HISS+SOC predicts that a (010) thin film of AgLa2Si (thickness ≈ 9 Å, indices referred to the ordered cell, Cu substituted for the outermost Ag) has a workfunction of 2.76 eV. PBEsol+SOC gives the (010) face of Tl2Ag2USe4 (C2/m) (t_film = 6.3 Å) a workfunction of 4.55 eV. PBEsol predicts that the point defect Cl_Te (3-fold site) in a sheet of arsenic telluride (As2Te3) (16.7% Cl doping) (remark: doubtful) has a workfunction of 4.76 eV. HSE06 gives the (100) surface of CaNiPN (P4/nmm) (7.2 Å film) a workfunction of 3.09 eV. PBEsol gives the (100) face of Ag2Te2Se (C2/m) (t_film = 6.9 Å) a workfunction of 4.59 eV. PBEsol gives the (010) face of iron(II) tantalate (FeTa2O6) (C2/m) (t_film = 5.6 Å) a workfunction of 3.47 eV. HISS predicts that a (010) thin film of NiIrCr (around 8 Å in thickness, indices relative to the ordered structure's axes) has a workfunction of 4.94 eV. HSE06 predicts that the point defect Sb_Sn in a sheet of ordered Sn0.5Ge0.5Se2 (on 1 of 4 sublattice sites) (remark: doubtful) has a workfunction of 5.55 eV. PBEsol gives the (110) face of Ag2AuPt (Pmm2) (t_film = 6.9 Å) (remark: doubtful: the k-mesh, or the interpolation on it, may be too coarse) a workfunction of 5.07 eV. PBEsol gives the (101) face of ordered Hf2Ge0.5Si0.5 (P4/mcc) (t_film = 6.1 Å) a workfunction of 3.51 eV. r2SCAN gives the (100) face of Ir2Mo (Pnma) (t_film = 9.5 Å) a workfunction of 4.88 eV. AM05 predicts that the (001) face of Al2Ru (I4/mmm) (t_film = 4.2 Å) has a workfunction of 2.91 eV. optB88-vdW predicts that an ultrathin sheet of SnZrSe4 (Pmn2_1) (N = 3 layers) has a workfunction of 6.09 eV. PBEsol gives a (110) thin film of YMg5Ba4 (thickness ≈ 12 Å, indices referred to the ordered cell, La substituted for the outermost Ba) a workfunction of 3.35 eV. LDA gives a (110) thin film of BiAgMg (around 12 angstroms thick, outermost silver swapped out for mercury) a workfunction of 4.44 eV. PBEsol predicts that a (11-20) film of YAu2In (about 9 Å thick (on the ordered crystal's own axes), with Cu for the outermost Au) has a workfunction of 3.86 eV. PBEsol predicts that the (10-10) face of Ga4Cu2NiSr (R-3m) (t_film = 5.9 Å) has a workfunction of 4.03 eV. PBEsol predicts that the (100) surface of WRu3 (I4/mmm) (5.7 Å film) has a workfunction of 4.83 eV. HSE06 predicts that the (11-20) surface of CoCu (R-3m) (6.2 Å film) has a workfunction of 4.23 eV. r2SCAN predicts that the (010) face of NiCoTe4 (C2/m) (t_film = 5.7 Å) has a workfunction of 4.82 eV. HSE06 predicts that the (001) face of Ni8Sb (I4/mmm) (t_film = 3.6 Å) (remark: doubtful: the cells may be in different spin or electronic states, so their differences needn't come from the stated change) has a workfunction of 4.43 eV. PBEsol gives the (100) face of Nb4Ti (C2/m) (t_film = 6.7 Å) a workfunction of 3.77 eV. r2SCAN predicts that the (11-20) face of ZnAg2Sr (R-3m) (t_film = 4.5 Å) has a workfunction of 3.52 eV. optB88-vdW predicts that an ultrathin sheet of ZrSeTe (P2_1/m) (1 ML) has a workfunction of 5.08 eV. PBEsol predicts that a (10-10) thin film of Pt2Fe (around 13 angstroms thick, outermost iron swapped out for manganese) has a workfunction of 5.08 eV. PBEsol+SOC predicts that the (110) face of GaHfSc2 (P4/mmm) (t_film = 9.0 Å) has a workfunction of 3.74 eV. PBEsol predicts that the (10-10) face of CoAuS2 (R-3m) (t_film = 3.8 Å) (remark: doubtful) has a workfunction of 5.48 eV. PBEsol predicts that the (100) face of WHfSi (Pnma) (t_film = 3.4 Å) has a workfunction of 3.60 eV. vdW-DF3-opt1 predicts that the (110) face of BiGa2In6 (C2/m) (t_film = 8.5 Å) has a workfunction of 3.94 eV. PBEsol predicts that the (110) face of WRuO5 (Pmma) (t_film = 6.7 Å) has a workfunction of 5.39 eV. r2SCAN predicts that a (001) thin film of Al2RhLa (around 11 Å in thickness, indices relative to the ordered structure's axes) has a workfunction of 3.97 eV. r2SCAN+rVV10 predicts that the (11-20) face of NiTaSi (R-3m) (t_film = 7.7 Å) has a workfunction of 4.47 eV.